Simulation summary

According to transition-state theory on r2SCAN+rVV10, the etch step (*O)Si(OH)3 + H2O(g) + H2O(g) → *OH + H2O(g) + Si(OH)4(g) (H2O breaking the last Si-O back bond, with a second H2O as the proton's relay; once the site has reacted with 1 H2O) on hydroxylated α-quartz SiO$_2$(0001) (9.7 geminal silanols/nm²) (cell area 1.44 nm²) (remark: this method missed its lab check on barriers; a higher saddle may lie on the way; the products lie above the transition state) has a log10 of the rate constant in s⁻¹ for passage from the adsorbed state through the TS at 25 °C of -23.1, a log10 of the rate constant in s⁻¹ for passage from the adsorbed state through the TS at 250 °C of -8.4 and a log10 of the rate constant in s⁻¹ for passage from the adsorbed state through the TS at 600 °C of -0.6.
According to transition-state theory on r2SCAN+rVV10, the reaction Si2H6(g) → Si2H5* + H* (dissociative adsorption) at the two atoms of the upper terrace's last dimer (bare Si and bare Si) on otherwise H-covered Si(001)-2×1 with rebonded SB steps (4.73 nm² cell) (remark: this method missed its lab check on barriers; a bare dimer is flat rather than buckled in some state) has a common logarithm of the rate constant in s⁻¹ for the adsorbed reactant to cross the barrier at 800 °C of 10.6 and a common logarithm of the rate constant in s⁻¹ for the adsorbed reactant to cross the barrier at 1000 °C of 10.6.
According to transition-state theory on HSE06-D3(BJ)//r2SCAN+rVV10, the ligand transfer F* + TiCl4 → Cl* + TiFCl3, which hands Cl to a top Al atom (originally bonded to 2 O and 2 F) on fluorinated α-phase Al$_2$O$_3$(0001) with 10.2 F per square nanometre (1.37 nm² supercell) (remark: r2SCAN+rVV10 missed its lab check on barriers; a higher saddle may lie on the way; a lower path may exist; the products lie above the transition state; the starting site has a lower form) has a lg(k/s⁻¹) at 150 °C, reactant already adsorbed of 11.9, a lg(k/s⁻¹) at 250 °C, reactant already adsorbed of 12.0 and a lg(k/s⁻¹) at 350 °C, reactant already adsorbed of 12.1.
At the transition-state theory on rev-vdW-DF2//r2SCAN+rVV10 level, the reaction As (adatom) + Ge (top layer) → As (top layer) + Ge (adatom) (an adatom's exchange into the top layer) on bare germanium (001) wafer surface, 2×1 reconstructed (2.56 nm² supercell) (remark: not checked against measurements) shows a log10 of the rate constant in s⁻¹ at 300 °C of 5.2, a log10 of the rate constant in s⁻¹ at 400 °C of 6.3 and a log10 of the rate constant in s⁻¹ at 500 °C of 7.1.
At the transition-state theory on HSE06-D3(BJ)//r2SCAN+rVV10 with a CCSD(T) cluster correction level, the etch step (*C)3SiH + HF(g) + HF(g) → (*C)3SiF + HF(g) + H2(g) (HF replacing H, with a second HF as the proton's relay) on (0001)-oriented 4H-SiC in which every outermost silicon atom carries one hydrogen atom (cell area 0.98 nm²) (remark: r2SCAN+rVV10 missed its lab check on barriers; on the hexagonally stacked one of this polytype's two terraces) shows a log10 of the rate constant in s⁻¹ for passage from the adsorbed state through the TS at 25 °C of -19.9, a log10 of the rate constant in s⁻¹ for passage from the adsorbed state through the TS at 250 °C of -6.9 and a log10 of the rate constant in s⁻¹ for passage from the adsorbed state through the TS at 600 °C of -0.1.
According to transition-state theory on rev-vdW-DF2//r2SCAN+rVV10, the reaction BH* → B* + H* (decomposition of an adsorbed fragment; the group's H moves to a surface Ge atom that is two bonds from its site) bridging the two atoms of one dimer (Ge and Ge) on otherwise clean Si(001)-2×1, with its top layer of Ge (2.36 nm² cell) (remark: r2SCAN+rVV10 missed its lab check on barriers) has a log10 of the rate constant in s⁻¹ at 400 °C of 2.6, a log10 of the rate constant in s⁻¹ at 600 °C of 5.0, a log10 of the rate constant in s⁻¹ at 800 °C of 6.6 and a log10 of the rate constant in s⁻¹ at 1000 °C of 7.7.
At the transition-state theory on HSE06-D3(BJ)//r2SCAN+rVV10 with a ωB97M-V cluster correction level, the etch step (*Ge)(*GeH)2GeH + HF(g) + HF(g) → (*Ge)(*GeH)2GeF + HF(g) + H2(g) (HF replacing H, with a second HF as the proton's relay) on (110) surface of germanium with every outermost atom terminated by a single hydrogen atom (cell area 1.36 nm²) (remark: r2SCAN+rVV10 missed its lab check on barriers) shows a log10 of the rate constant in s⁻¹ for passage from the adsorbed state through the TS at 25 °C of -12.2, a log10 of the rate constant in s⁻¹ for passage from the adsorbed state through the TS at 250 °C of -2.0 and a log10 of the rate constant in s⁻¹ for passage from the adsorbed state through the TS at 600 °C of 3.3.
According to transition-state theory on rev-vdW-DF2//r2SCAN+rVV10, the reaction OH* → O* + H* (decomposition of an adsorbed fragment; the group's H moves to a surface N atom that is three or more bonds from its site, and its O atom bonds to a surface Ga atom that is two bonds from its site) at two bonded surface atoms (Ga-OH and N-H) on otherwise clean GaN(11-20) (1.14 nm² cell) (remark: r2SCAN+rVV10 missed its lab check on barriers) has a log10 of the rate constant of crossing the barrier in s⁻¹ (from the start of the path, 700 °C) of 6.4, a log10 of the rate constant of crossing the barrier in s⁻¹ (from the start of the path, 900 °C) of 7.4 and a log10 of the rate constant of crossing the barrier in s⁻¹ (from the start of the path, 1100 °C) of 8.2.
According to transition-state theory on rev-vdW-DF2//r2SCAN+rVV10, the reaction Al (adatom) + In (top layer) → Al (top layer) + In (adatom) (an adatom's exchange into the top layer) on clean InAs(110) (1.57 nm² cell) (remark: not checked against measurements; its electronic state is in doubt) has a log10 of the rate constant in s⁻¹ at 400 °C of 8.2, a log10 of the rate constant in s⁻¹ at 550 °C of 9.0 and a log10 of the rate constant in s⁻¹ at 700 °C of 9.6.
At the transition-state theory on HSE06-D3(BJ)//r2SCAN+rVV10 level, the reaction AsH2C(CH3)3(g) → AsHC(CH3)3* + H* (dissociative adsorption; AsHC(CH3)3 goes to the In atom and H to the P atom) at the two atoms of one dimer (bare In and bare P) on pristine mixed-dimer-terminated InP(001)-2×4 (2.77 nm² supercell) (remark: r2SCAN+rVV10 missed its lab check on barriers) shows a common logarithm of the rate constant in s⁻¹ for the adsorbed reactant to cross the barrier at 400 °C of 4.7, a common logarithm of the rate constant in s⁻¹ for the adsorbed reactant to cross the barrier at 550 °C of 6.1 and a common logarithm of the rate constant in s⁻¹ for the adsorbed reactant to cross the barrier at 700 °C of 7.2.
At the transition-state theory on rev-vdW-DF2//r2SCAN+rVV10 level, the ligand transfer O* + SOCl2 → O-SOCl* + Cl*, which hands Cl to a top Hf atom (originally bonded to 6 O) on bare monoclinic HfO2(-111) (1.31 nm² cell) (remark: not checked against measurements; a higher saddle may lie on the way; the ligand ends on another atom; the saddle covers only a later part of the step) shows a lg(k/s⁻¹) at 150 °C, reactant already adsorbed of 11.4, a lg(k/s⁻¹) at 250 °C, reactant already adsorbed of 11.6 and a lg(k/s⁻¹) at 350 °C, reactant already adsorbed of 11.8.
According to transition-state theory on ωB97M-V//r2SCAN+rVV10, the etch step *NH2 + *NH → *N + NH3(g) (NH3 forming from NH2 and a neighbouring NH; once the site has reacted with 3 HF) on bare (0001) surface of β-Si$_3$N$_4$ (1.50 nm² supercell) (remark: not checked against measurements; the initial surface may have a lower form; the products lie above the transition state; the surface is metastable, as it has a lower form) has a log10 of the rate constant for crossing the barrier (in s⁻¹) at 25 °C of -4.9, a log10 of the rate constant for crossing the barrier (in s⁻¹) at 250 °C of 2.9 and a log10 of the rate constant for crossing the barrier (in s⁻¹) at 600 °C of 7.2.
At the transition-state theory on RPBE//r2SCAN+rVV10 level, the etch step *RuF4 + *F → RuF5(g) (the Ru is an adatom, and takes F from the terrace) on Ru(0001) with 8.9 F per nm² on its terrace (1.01 nm² cell) (remark: not checked against measurements; the products lie above the transition state) shows a log₁₀ k at 25 °C (k in s⁻¹, from the initial state) of 5.0, a log₁₀ k at 250 °C (k in s⁻¹, from the initial state) of 8.5 and a log₁₀ k at 600 °C (k in s⁻¹, from the initial state) of 10.4.
At the transition-state theory on RPBE//r2SCAN+rVV10 level, the etch step *Ga + *OH + HI(g) → *Ga-I + H2O(g) (HI turning OH into H2O) on GaAs(110), with one OH on each top Ga and one H on each top As (1.35 nm² supercell) (remark: not checked against measurements; a higher saddle may lie on the way; the saddle covers only a later part of the step; the surface is metastable, as it has a lower form) shows a log₁₀ k at 25 °C (k in s⁻¹, from the initial state) of 8.2, a log₁₀ k at 250 °C (k in s⁻¹, from the initial state) of 9.9 and a log₁₀ k at 600 °C (k in s⁻¹, from the initial state) of 10.8.
According to transition-state theory on ωB97M-V//r2SCAN+rVV10, the reaction Ga (adatom) + Al (top layer) → Ga (top layer) + Al (adatom) (an adatom's exchange into the top layer) on clean AlN(10$\bar{1}$0) surface (1.23 nm² supercell) (remark: not checked against measurements) has a log10 of the rate constant in s⁻¹ at 1100 °C of 2.5, a log10 of the rate constant in s⁻¹ at 1350 °C of 4.0 and a log10 of the rate constant in s⁻¹ at 1600 °C of 5.2.
At the transition-state theory on HSE06-D3(BJ)//r2SCAN+rVV10 level, the ligand transfer O* + SOCl2 → O-SOCl* + Cl*, which hands Cl to a top Y atom (originally bonded to 5 O) on bare bixbyite Y2O3(111) (1.94 nm² cell) (remark: not checked against measurements; a lower path may exist) shows a lg(k/s⁻¹) at 150 °C, reactant already adsorbed of 5.9, a lg(k/s⁻¹) at 250 °C, reactant already adsorbed of 7.1 and a lg(k/s⁻¹) at 350 °C, reactant already adsorbed of 8.0.